formula, symmetry, case, method, remark, CBM depth below vacuum [eV]
GaAl3As2Sb2, "P3m1, no. 156", "(11-20) face, slab thickness = 8.3 Å", LDA, -, 3.85
Cs2PbF6, "P-3m1, no. 164", "(10-10) face, slab thickness = 11.1 Å", HSE06, -, 2.81
Sc2Te3, Immm, "(010) surface, 8.7 Å film", HISS, -, 4.01
W2SnS5Te, "Cm, no. 8", "two-dimensional structure, 2-layer", vdW-DF-C09, doubtful, 5.44
GaGe2Sb, "I-42d, no. 122", "(1 1 0) face, slab thickness = 4.2 Å", LDA, -, 4.57
RbAgS3, "C2/c, no. 15", "(0 0 1) face, slab thickness = 7.0 Å", LDA, -, 2.58
CdZn4Se2Te3, "Cm, no. 8", "(0 1 0) face, slab thickness = 4.2 Å", HISS, -, 2.93
cobalt phosphoselenide, "Pbca, no. 61", "(0 0 1) face, slab thickness = 16.6 Å", PBEsol, -, 4.61
Rb2PbO3, Pnma, "(110) surface, 7.9 Å film", SCAN, -, 2.35
InAl4P3Sb2, "R3m, no. 160", "(11-20) face, slab thickness = 8.2 Å", r2SCAN, -, 4.08
YAsSe, "Pnma, no. 62", "(0 1 0) face, slab thickness = 7.7 Å", mTASK, -, 4.13
SbP, R3m, "sheet, 2 layers", rVV10, doubtful, 3.82
YFBr2, "P63/mmc, no. 194", "two-dimensional structure, 1-layer", HSE06+D3, -, 3.13
InGa5Te3Se3, -, "neutral Se-on-Te antisite (site 1 of 3) in a sheet, 36-atom cell", PBEsol+D3, -, 3.74
K4AgCl5, I4, "(100) surface, 4.8 Å film", PBEsol, -, 2.03
CaYO2Cl, "C2/m, no. 12", "(0 1 0) face, slab thickness = 7.9 Å", LDA, -, 2.12